First-principles data

Task: estimate the r2SCAN result for Nb3V3Sn2 (Pmm2).
Answer: total magnetic moment per atom 0.02 μ_B/atom